DFT results

At the r2SCAN meta-GGA level, Bi3 Sb1 Se1 Te5 (Imm2) shows an average distance from Bi to its 6 nearest neighbors of 3.172 angstrom.

According to MACE-MPA-0 (machine-learned potential), Al1 Fe2 Pd8 (C2/m) has a formation energy from the elements of -0.3 eV/atom.

At the HSE06 hybrid DFT level, a neutral Vac_{Sb} center (next to 2 Fe and 8 Zr) in Fe1 Sb5 Zr10 (C2) (32-atom cell) shows a N(E) within ~0.4 eV of EF of 0.645 states/eV per atom, a spin polarisation of the electronic states near the Fermi level of 0.56 % and a maximum spin magnetic moment on a single atom of 3.205 μB.

According to HSE06 hybrid DFT, a slab model of the (010) surface of Cu1 P4 (about 7 Å thick, with As for the outermost P) has a vacuum work function of 4.9 eV.

At the DFT (PBEsol) level, Hf1 Mo1 Zn1 Zr1 (P4mm) shows a N(E) within ~0.2 eV of EF of 0.861 states/eV per atom, an average Fermi velocity of 3.773 10⁵ m/s, an isotropic shear modulus μ (Hill approximation) of 44.98 GPa, an E_VRH of 121.2 GPa, a c11 of 210.9 GPa and a c12 of 118.5 GPa.

According to PET-MAD-S 1.6 (machine-learned potential), a neutral Fᵢ center in Al2 Ga3 In3 Sb8 (Cm) (48-atom cell, from the pure elements) has a ΔEf of -2.6 eV.

According to DFT (PBEsol), a Ge_{C} center (site 2 of 2) in Al3 C3 Hf4 Ti2 (C2/c) (1 in 6) has a N(E) within ~0.4 eV of EF of 0.437 states/eV per atom.

According to HSE06 hybrid DFT, the (100) surface of Sr2ZnNAs (P21/m) (6.5 Å film) has a computed Eg of 0.9 eV.

At the DFT (PBEsol) level, Fe5 Ta1 Ti4 (P4/mmm) shows a volume of 13 Å³/atom.

According to HSE06 hybrid DFT, a neutral Vac_{Al} center in Al2 Mo1 Ti3 (P3̄m1) (54-atom cell, from the pure elements) (remark: doubtful: it includes the strain energy of another functional's geometry) has a ΔEf of 3.1 eV.

According to GW (G₀W₀@r2SCAN), a S_{Cl} center in Cl2 Cs2 F4 Ti1 (C2/m) (1 in 8) has a computed occupied-unoccupied gap of 3.759 eV.

According to HISS, Se substituting for S (site 2 of 3) in a sheet of W2S3Te (8.33% Se) (remark: doubtful) has an E_vac − E_VBM of 6.4 eV.

At the PBEsol+SOC level, the (001) surface of CuZn2P2O8 (P-1) (6.1 Å film) shows a magnetic moment per atom of 0.1 μB per atom.

At the DFT (PBEsol) level, Ni4 Sn2 Sr1(101) surface (I4/mcm) (10.9 Å film) shows a N(E) within ~0.2 eV of EF of 0.750 states/eV per atom.

According to HSE06 hybrid DFT, Al1 Mg2 Pd5(100) surface (Pbam) (10.8 Å film) has a computed Eg of 0.0 eV.

According to HSE06 hybrid DFT, Fe4 Nb1 Pt5(101) surface (P4/mmm) (10.8 Å film) has a N(E) within ~0.2 eV of EF of 0.351 states/eV per atom, a spin polarisation of the electronic states near the Fermi level of -14.86 % and a maximum spin magnetic moment on a single atom of 3.664 μB.

According to r2SCAN+D4, a neutral Cd vacancy (site 4 of 6) in Cd6STe5 (P3m1) (36-atom cell, from the pure elements) has a ΔEf of 2.8 eV.

According to DFT (PBEsol), a neutral O vacancy (next to 2 Al) in Sr3TiAl2O9 (P-3m1) (45-atom cell, from the pure elements) has a ΔEf of 0.0 eV.

At the MACE-MPA-0 (machine-learned potential) level, Bi4 Co2 Hf3 Sc5 Zr4 (Amm2) shows a vt (polycrystal) of 2.255 km s⁻¹ and a Debye temperature from elastic wave velocities of 267.5 K.

At the optB88-vdW level, a neutral Zn_{Pd} center (next to 8 Pd and 4 Zn) in As1 Pd8 Zn2 (Immm) (33-atom cell) shows a N(E) within ~0.4 eV of EF of 0.412 states/eV per atom.

At the DFT-LDA level, a neutral Al-on-Sc antisite (6-fold site) in Sc3AlO6 (C2/m) (40-atom cell, from the pure elements) (remark: doubtful: it includes the strain energy of another functional's geometry) shows a ΔEf of 1.5 eV.

According to r2SCAN meta-GGA, As1 La1 Pd1(112̄0) surface (P6₃/mmc) (6.5 Å film) has an E_vac − E_VBM of 3.7 eV.

According to vdW-DF3-opt1, As4 Cu1 Pd1 Sr2(110) surface (Amm2) (7.9 Å film) has a N(E) within ~0.2 eV of EF of 0.461 states/eV per atom.

At the r2SCAN+SOC level, a Si_{Al} center in Al1 Mg1 Ru4 Sc2 (P4/mmm) (1 in 4) shows a N(E) within ~0.4 eV of EF of 0.923 states/eV per atom.

According to HSE06 hybrid DFT, Ca4 Ge1 Si3 Sr4 (I4mm) has a computed Eg of 0.9 eV.

According to BEEF-vdW, Pt1 Ru1(110) surface (P4/nmm) (3.8 Å film) has a computed Eg of 0.0 eV.

At the DFT-LDA level, a neutral Vac_{U} center in As4 U3 (I4̄3d) (28-atom cell, As-rich) (remark: doubtful: it includes the strain energy of another functional's geometry) shows a ΔEf of 1.1 eV.

At the optB88-vdW level, a neutral Pt_{Zn} center in Al1 Pt1 Zn2 (P6₃/mmc) (32-atom cell, from the pure elements) (remark: doubtful: it includes the strain energy of another functional's geometry) shows a ΔEf of -0.5 eV.

At the SevenNet-l3i5 (machine-learned potential) level, TiRhP (P-62m) (remark: without LO-TO splitting) shows a highest optical phonon frequency at Γ of 307 1/cm.

At the DFT (PBEsol) level, a Mo_{Nb} center in N3 Nb1 Ta2 (P6̄) (1 in 6) shows a ΔE_sub of 2.3 eV.

According to r2SCAN+rVV10, Nb substituting for Ti in Ti4Co7Ge6 (Im-3m) (1 in 8) has a ΔE_sub of 0.9 eV.

According to HSE06 hybrid DFT, a neutral Vac_{P} center (6-fold site) in Ca1 P4 Ru6 (P6̄m2) (33-atom cell, from the pure elements) (remark: doubtful: it includes the strain energy of another functional's geometry) has a ΔEf of 5.2 eV.